First-principles data

[r2SCAN+U+rVV10] V2I3Br [C2/m]: conduction-band effective mass = 2.60 m0
[DFT (r2SCAN)] rhombohedral H1 Li7 N2 [R-3m]: conduction-band effective mass = 0.46 m0
[r2SCAN+rVV10] C12H23PSe [P-1]: conduction-band effective mass = 2.00 m0
[DFT (r2SCAN)] rhombohedral Ba1 Hg1 O2 [R-3m]: conduction-band effective mass = 0.66 m0
[r2SCAN+U] monoclinic Co3 Fe1 Li3 O8 [C2/m]: conduction-band effective mass = 2.50 m0
[r2SCAN+rVV10] tetragonal Ca1 S5 Sr4 [I4/mmm]: conduction-band effective mass = 0.42 m0
[r2SCAN+rVV10] C12H8Br2O4S2 [C2/c]: conduction-band effective mass = 4.40 m0
[DFT (r2SCAN)] NaGe [P21/c]: conduction-band effective mass = 0.31 m0
[r2SCAN+rVV10] triclinic C4H9N4Sb [P-1]: conduction-band effective mass = 1.40 m0
[r2SCAN+U] monoclinic Bi1 O3 V1 [P21/c]: conduction-band effective mass = 5.50 m0
[r2SCAN+rVV10] monoclinic Br5 Er1 Tl2 [C2/c]: conduction-band effective mass = 0.80 m0
[DFT (r2SCAN)] trigonal Al2 O9 Sr3 W1 [P-3m1]: conduction-band effective mass = 1.50 m0